Within AM05, the (010) surface of monoclinic HfO2 (P21/c) (10.4 Å film) is found to have a VBM depth below vacuum of 3.44 eV.
Within rSCAN, the (110) facet of LiF (7.2-Å-thick slab) is found to have a VBM depth below vacuum of 7.55 eV. Experimentally, LiF (Fm-3m) has an ionisation energy of 12 eV (photoemission threshold, Eg + Ea).
Within DFT-LDA, Te substituting for S in a sheet of Hf3Se5S (1 in 4) is found to have a VBM depth below vacuum of 5.79 eV.
Within DFT (PBEsol), the (0001) surface of beta-Si3N4 (P63/m) (5.9 Å film) is found to have a VBM depth below vacuum of 6.19 eV.
Within DFT-LDA, the (110) facet of Si3C2Ge (C222_1) (13.7-Å-thick slab) is found to have a VBM depth below vacuum of 4.93 eV.
The (11-20) facet of Ga5PAs4 (R3m) (4.0-Å-thick slab) was studied in WC, where its VBM depth below vacuum equals 5.21 eV.
The (100) facet of TiZrSr2O6 (I4/m) (5.7-Å-thick slab) was studied in r2SCAN meta-GGA, where its VBM depth below vacuum equals 5.65 eV.
Within DFT (PBE), the (10-10) surface of wurtzite ZnSe (P63mc) (3.5 Å film) is found to have a VBM depth below vacuum of 5.76 eV. In experiments on ZnSe (F-43m), the ionisation energy is 6.7 eV (approximate).